{"compound": "P3Sn", "space_group": "R-3m", "system": "r2SCAN lattice parameters and atomic positions", "method": "r²SCAN + Boltzmann transport with a constant mean free path", "remark": "this method missed its lab check", "ordinary RH at 295 K (H ∥ a, low-field limit, negative if electron-like) [×10⁻¹⁰ m³/C]": -3.22, "initial slope dρ_H/dB of the ordinary Hall resistivity at 295 K for B ∥ c (negative if electron-like) [×10⁻¹⁰ m³/C]": -0.422, "direction-averaged ordinary low-field Hall coefficient RH at 295 K (negative for electrons) [×10⁻¹⁰ m³/C]": -2.29}
{"compound": "PdBi", "space_group": "Cmc21", "system": "r2SCAN structure, axes b < a < c", "method": "LAK + Boltzmann transport with a constant mean free path", "remark": "the same calculation in r2SCAN missed its lab check", "ordinary RH at 295 K (H ∥ a, low-field limit, negative if electron-like) [×10⁻¹⁰ m³/C]": 0.236, "ordinary low-field Hall coefficient RH for B ∥ b at 295 K (negative for electrons) [×10⁻¹⁰ m³/C]": 2.29, "initial slope dρ_H/dB of the ordinary Hall resistivity at 295 K for B ∥ c (negative if electron-like) [×10⁻¹⁰ m³/C]": 0.961, "direction-averaged ordinary low-field Hall coefficient RH at 295 K (negative for electrons) [×10⁻¹⁰ m³/C]": 1.16}
{"compound": "CaRh2Si2", "space_group": "I4/mmm", "system": "r2SCAN lattice parameters and atomic positions", "method": "r²SCAN + SOC + Boltzmann transport with a constant mean free path", "remark": "the same calculation in r2SCAN missed its lab check; the mean Hall coefficient's sign depends on the scattering that is assumed", "ordinary RH at 295 K (H ∥ a, low-field limit, negative if electron-like) [×10⁻¹⁰ m³/C]": 2.11, "initial slope dρ_H/dB of the ordinary Hall resistivity at 295 K for B ∥ c (negative if electron-like) [×10⁻¹⁰ m³/C]": -4.27, "direction-averaged ordinary low-field Hall coefficient RH at 295 K (negative for electrons) [×10⁻¹⁰ m³/C]": -0.020}
{"compound": "ReGa3", "space_group": "P42/mnm", "system": "r2SCAN structure", "method": "HSE06 + Boltzmann transport with a constant relaxation time", "remark": "the same calculation in r2SCAN missed its lab check on Hall coefficients for a constant mean free path", "ordinary RH at 295 K (H ∥ a, low-field limit, negative if electron-like) [×10⁻¹⁰ m³/C]": 2.98, "initial slope dρ_H/dB of the ordinary Hall resistivity at 295 K for B ∥ c (negative if electron-like) [×10⁻¹⁰ m³/C]": -28.7, "direction-averaged ordinary low-field Hall coefficient RH at 295 K (negative for electrons) [×10⁻¹⁰ m³/C]": -7.58}
{"compound": "PdY", "space_group": "Cmcm", "system": "r2SCAN-relaxed structure, a < c < b", "method": "PBEsol + Boltzmann transport with a constant mean free path", "remark": "the same calculation in r2SCAN missed its lab check; the mean Hall coefficient's sign depends on the scattering that is assumed; so anisotropic that a polycrystal's value can lie far from the mean", "ordinary RH at 295 K (H ∥ a, low-field limit, negative if electron-like) [×10⁻¹⁰ m³/C]": -0.216, "ordinary low-field Hall coefficient RH for B ∥ b at 295 K (negative for electrons) [×10⁻¹⁰ m³/C]": 0.448, "initial slope dρ_H/dB of the ordinary Hall resistivity at 295 K for B ∥ c (negative if electron-like) [×10⁻¹⁰ m³/C]": 0.352, "direction-averaged ordinary low-field Hall coefficient RH at 295 K (negative for electrons) [×10⁻¹⁰ m³/C]": 0.195}
{"compound": "NbS2Sn", "space_group": "P63/mmc", "system": "r2SCAN lattice parameters and atomic positions", "method": "r²SCAN + Boltzmann transport with a constant mean free path", "remark": "this method missed its lab check; the mean Hall coefficient's sign depends on the scattering that is assumed; the bands' parts of the mean Hall coefficient nearly cancel, so unequal scattering could change even its sign; so anisotropic that a polycrystal's value can lie far from the mean", "ordinary RH at 295 K (H ∥ a, low-field limit, negative if electron-like) [×10⁻¹⁰ m³/C]": 0.498, "initial slope dρ_H/dB of the ordinary Hall resistivity at 295 K for B ∥ c (negative if electron-like) [×10⁻¹⁰ m³/C]": -1.94, "direction-averaged ordinary low-field Hall coefficient RH at 295 K (negative for electrons) [×10⁻¹⁰ m³/C]": -0.316}
{"compound": "hexagonal CuS", "system": "r2SCAN lattice parameters and atomic positions", "method": "LAK + Boltzmann transport with a constant relaxation time", "remark": "the same calculation in r2SCAN missed its lab check on Hall coefficients for a constant mean free path; so anisotropic that a polycrystal's value can lie far from the mean", "ordinary RH at 295 K (H ∥ a, low-field limit, negative if electron-like) [×10⁻¹⁰ m³/C]": 4.02, "initial slope dρ_H/dB of the ordinary Hall resistivity at 295 K for B ∥ c (negative if electron-like) [×10⁻¹⁰ m³/C]": 6.59, "direction-averaged ordinary low-field Hall coefficient RH at 295 K (negative for electrons) [×10⁻¹⁰ m³/C]": 4.88}
{"compound": "InLaPt", "space_group": "P-62m", "system": "r2SCAN lattice parameters and atomic positions", "method": "r²SCAN + Boltzmann transport with a constant relaxation time", "remark": "this method missed its lab check on Hall coefficients for a constant mean free path", "ordinary RH at 295 K (H ∥ a, low-field limit, negative if electron-like) [×10⁻¹⁰ m³/C]": 2.07, "initial slope dρ_H/dB of the ordinary Hall resistivity at 295 K for B ∥ c (negative if electron-like) [×10⁻¹⁰ m³/C]": 10.1, "direction-averaged ordinary low-field Hall coefficient RH at 295 K (negative for electrons) [×10⁻¹⁰ m³/C]": 4.75}
{"compound": "IrLuSn", "space_group": "P-62m", "system": "r2SCAN lattice parameters and atomic positions", "method": "r²SCAN + Boltzmann transport with a constant relaxation time", "remark": "this method missed its lab check on Hall coefficients for a constant mean free path; a component's sign depends on the scattering that is assumed; so anisotropic that a polycrystal's value can lie far from the mean", "ordinary RH at 295 K (H ∥ a, low-field limit, negative if electron-like) [×10⁻¹⁰ m³/C]": 0.708, "initial slope dρ_H/dB of the ordinary Hall resistivity at 295 K for B ∥ c (negative if electron-like) [×10⁻¹⁰ m³/C]": 16.3, "direction-averaged ordinary low-field Hall coefficient RH at 295 K (negative for electrons) [×10⁻¹⁰ m³/C]": 5.91}
{"compound": "HfRhSi", "space_group": "Pnma", "system": "r2SCAN structure, axes b < a < c", "method": "HSE06 + Boltzmann transport with a constant relaxation time", "remark": "the same calculation in r2SCAN missed its lab check on Hall coefficients for a constant mean free path; a component's sign depends on the scattering that is assumed", "ordinary RH at 295 K (H ∥ a, low-field limit, negative if electron-like) [×10⁻¹⁰ m³/C]": -0.355, "ordinary low-field Hall coefficient RH for B ∥ b at 295 K (negative for electrons) [×10⁻¹⁰ m³/C]": 2.68, "initial slope dρ_H/dB of the ordinary Hall resistivity at 295 K for B ∥ c (negative if electron-like) [×10⁻¹⁰ m³/C]": 0.491, "direction-averaged ordinary low-field Hall coefficient RH at 295 K (negative for electrons) [×10⁻¹⁰ m³/C]": 0.940}
{"compound": "Bi2S6Ta3", "space_group": "P63/mcm", "system": "r2SCAN lattice parameters and atomic positions", "method": "PBEsol + Boltzmann transport with a constant mean free path", "remark": "the same calculation in r2SCAN missed its lab check", "ordinary RH at 295 K (H ∥ a, low-field limit, negative if electron-like) [×10⁻¹⁰ m³/C]": 9.63, "initial slope dρ_H/dB of the ordinary Hall resistivity at 295 K for B ∥ c (negative if electron-like) [×10⁻¹⁰ m³/C]": 27.9, "direction-averaged ordinary low-field Hall coefficient RH at 295 K (negative for electrons) [×10⁻¹⁰ m³/C]": 15.7}
{"compound": "La2Li2Si3", "space_group": "Cmcm", "system": "r2SCAN-relaxed structure, a < c < b", "method": "r²SCAN + SOC + Boltzmann transport with a constant relaxation time", "remark": "the same calculation in r2SCAN missed its lab check on Hall coefficients for a constant mean free path; the mean Hall coefficient's sign depends on the scattering that is assumed; so anisotropic that a polycrystal's value can lie far from the mean", "ordinary RH at 295 K (H ∥ a, low-field limit, negative if electron-like) [×10⁻¹⁰ m³/C]": -22.9, "ordinary low-field Hall coefficient RH for B ∥ b at 295 K (negative for electrons) [×10⁻¹⁰ m³/C]": 36.3, "initial slope dρ_H/dB of the ordinary Hall resistivity at 295 K for B ∥ c (negative if electron-like) [×10⁻¹⁰ m³/C]": 25.3, "direction-averaged ordinary low-field Hall coefficient RH at 295 K (negative for electrons) [×10⁻¹⁰ m³/C]": 12.9}
{"compound": "AuCa3", "space_group": "Pnma", "system": "crystal structure from r2SCAN, cell edges c, a, b in order of increasing length", "method": "r²SCAN + SOC + Boltzmann transport with a constant mean free path", "remark": "the same calculation in r2SCAN missed its lab check; a component's sign depends on the scattering that is assumed", "ordinary RH at 295 K (H ∥ a, low-field limit, negative if electron-like) [×10⁻¹⁰ m³/C]": 2.73, "ordinary low-field Hall coefficient RH for B ∥ b at 295 K (negative for electrons) [×10⁻¹⁰ m³/C]": 4.49, "initial slope dρ_H/dB of the ordinary Hall resistivity at 295 K for B ∥ c (negative if electron-like) [×10⁻¹⁰ m³/C]": 1.40, "direction-averaged ordinary low-field Hall coefficient RH at 295 K (negative for electrons) [×10⁻¹⁰ m³/C]": 2.87}
{"compound": "SnTaS2", "space_group": "P63/mmc", "system": "r2SCAN structure", "method": "r²SCAN + Boltzmann transport with a constant relaxation time", "remark": "this method missed its lab check on Hall coefficients for a constant mean free path; may not be converged; so anisotropic that a polycrystal's value can lie far from the mean", "ordinary RH at 295 K (H ∥ a, low-field limit, negative if electron-like) [×10⁻¹⁰ m³/C]": 2.33, "initial slope dρ_H/dB of the ordinary Hall resistivity at 295 K for B ∥ c (negative if electron-like) [×10⁻¹⁰ m³/C]": 0.043, "direction-averaged ordinary low-field Hall coefficient RH at 295 K (negative for electrons) [×10⁻¹⁰ m³/C]": 1.57}
{"compound": "Ga7Pt3", "space_group": "Im-3m", "system": "r2SCAN lattice parameters and atomic positions", "method": "r²SCAN + Boltzmann transport with a constant mean free path", "remark": "this method missed its lab check; the mean Hall coefficient's sign depends on the scattering that is assumed", "ordinary Hall coefficient R0 in the weak-field limit at 295 K (negative for electron-like carriers) [×10⁻¹⁰ m³/C]": 2.66}
{"compound": "LaCu2Ge2", "space_group": "I4/mmm", "system": "r2SCAN structure", "method": "r²SCAN + SOC + Boltzmann transport with a constant mean free path", "remark": "the same calculation in r2SCAN missed its lab check", "ordinary RH at 295 K (H ∥ a, low-field limit, negative if electron-like) [×10⁻¹⁰ m³/C]": 4.63, "initial slope dρ_H/dB of the ordinary Hall resistivity at 295 K for B ∥ c (negative if electron-like) [×10⁻¹⁰ m³/C]": 1.32, "direction-averaged ordinary low-field Hall coefficient RH at 295 K (negative for electrons) [×10⁻¹⁰ m³/C]": 3.53}
{"compound": "Ir3La7", "space_group": "P63mc", "system": "r2SCAN lattice parameters and atomic positions", "method": "LAK + Boltzmann transport with a constant relaxation time", "remark": "the same calculation in r2SCAN missed its lab check on Hall coefficients for a constant mean free path", "ordinary RH at 295 K (H ∥ a, low-field limit, negative if electron-like) [×10⁻¹⁰ m³/C]": 4.70, "initial slope dρ_H/dB of the ordinary Hall resistivity at 295 K for B ∥ c (negative if electron-like) [×10⁻¹⁰ m³/C]": 8.48, "direction-averaged ordinary low-field Hall coefficient RH at 295 K (negative for electrons) [×10⁻¹⁰ m³/C]": 5.96}
{"compound": "BaCdGe", "space_group": "P63/mmc", "system": "r2SCAN lattice parameters and atomic positions", "method": "HSE06 + Boltzmann transport with a constant relaxation time", "remark": "the same calculation in r2SCAN missed its lab check on Hall coefficients for a constant mean free path; its Fermi surface is small, so slight doping could change this greatly; the mean Hall coefficient's sign depends on the scattering that is assumed; so anisotropic that a polycrystal's value can lie far from the mean", "ordinary RH at 295 K (H ∥ a, low-field limit, negative if electron-like) [×10⁻¹⁰ m³/C]": 468, "initial slope dρ_H/dB of the ordinary Hall resistivity at 295 K for B ∥ c (negative if electron-like) [×10⁻¹⁰ m³/C]": 1780, "direction-averaged ordinary low-field Hall coefficient RH at 295 K (negative for electrons) [×10⁻¹⁰ m³/C]": 906}
{"compound": "C3Lu2Mo2", "space_group": "C2/m", "system": "r2SCAN-relaxed structure, b < c < a", "method": "LAK + Boltzmann transport with a constant relaxation time", "remark": "the same calculation in r2SCAN missed its lab check on Hall coefficients for a constant mean free path; the mean Hall coefficient's sign depends on the scattering that is assumed; so anisotropic that a polycrystal's value can lie far from the mean", "direction-averaged ordinary low-field Hall coefficient RH at 295 K (negative for electrons) [×10⁻¹⁰ m³/C]": -4.76}
{"compound": "Ga3Ta5", "space_group": "I4/mcm", "system": "r2SCAN lattice parameters and atomic positions", "method": "r²SCAN + Boltzmann transport with a constant relaxation time", "remark": "this method missed its lab check on Hall coefficients for a constant mean free path; so anisotropic that a polycrystal's value can lie far from the mean", "ordinary RH at 295 K (H ∥ a, low-field limit, negative if electron-like) [×10⁻¹⁰ m³/C]": 8.15, "initial slope dρ_H/dB of the ordinary Hall resistivity at 295 K for B ∥ c (negative if electron-like) [×10⁻¹⁰ m³/C]": 8.63, "direction-averaged ordinary low-field Hall coefficient RH at 295 K (negative for electrons) [×10⁻¹⁰ m³/C]": 8.31}
{"compound": "Lu2Pt", "space_group": "Pnma", "system": "r²SCAN geometry, b < a < c setting", "method": "PBEsol + Boltzmann transport with a constant mean free path", "remark": "the same calculation in r2SCAN missed its lab check; a component's sign depends on the scattering that is assumed; so anisotropic that a polycrystal's value can lie far from the mean", "ordinary RH at 295 K (H ∥ a, low-field limit, negative if electron-like) [×10⁻¹⁰ m³/C]": -0.561, "ordinary low-field Hall coefficient RH for B ∥ b at 295 K (negative for electrons) [×10⁻¹⁰ m³/C]": -0.459, "initial slope dρ_H/dB of the ordinary Hall resistivity at 295 K for B ∥ c (negative if electron-like) [×10⁻¹⁰ m³/C]": 0.389, "direction-averaged ordinary low-field Hall coefficient RH at 295 K (negative for electrons) [×10⁻¹⁰ m³/C]": -0.210}
{"compound": "anti-ThCr2Si2-type BiLa2O2", "system": "r2SCAN lattice parameters and atomic positions", "method": "LAK + Boltzmann transport with a constant relaxation time", "remark": "the same calculation in r2SCAN missed its lab check on Hall coefficients for a constant mean free path; so anisotropic that a polycrystal's value can lie far from the mean; numerically unsure, as it hardly conducts in one direction", "ordinary RH at 295 K (H ∥ a, low-field limit, negative if electron-like) [×10⁻¹⁰ m³/C]": 14.0, "initial slope dρ_H/dB of the ordinary Hall resistivity at 295 K for B ∥ c (negative if electron-like) [×10⁻¹⁰ m³/C]": 0.273, "direction-averaged ordinary low-field Hall coefficient RH at 295 K (negative for electrons) [×10⁻¹⁰ m³/C]": 9.40}
{"compound": "Pb3SiZr5", "space_group": "P63/mcm", "system": "r2SCAN lattice parameters and atomic positions", "method": "LAK + Boltzmann transport with a constant relaxation time", "remark": "the same calculation in r2SCAN missed its lab check on Hall coefficients for a constant mean free path; the mean Hall coefficient's sign depends on the scattering that is assumed", "ordinary RH at 295 K (H ∥ a, low-field limit, negative if electron-like) [×10⁻¹⁰ m³/C]": -1.34, "initial slope dρ_H/dB of the ordinary Hall resistivity at 295 K for B ∥ c (negative if electron-like) [×10⁻¹⁰ m³/C]": 0.677, "direction-averaged ordinary low-field Hall coefficient RH at 295 K (negative for electrons) [×10⁻¹⁰ m³/C]": -0.671}
{"compound": "Ir3MgSi7", "space_group": "R-3c", "system": "r2SCAN lattice parameters and atomic positions", "method": "r²SCAN + Boltzmann transport with a constant mean free path", "remark": "this method missed its lab check", "ordinary RH at 295 K (H ∥ a, low-field limit, negative if electron-like) [×10⁻¹⁰ m³/C]": 6.52, "initial slope dρ_H/dB of the ordinary Hall resistivity at 295 K for B ∥ c (negative if electron-like) [×10⁻¹⁰ m³/C]": 9.33, "direction-averaged ordinary low-field Hall coefficient RH at 295 K (negative for electrons) [×10⁻¹⁰ m³/C]": 7.46}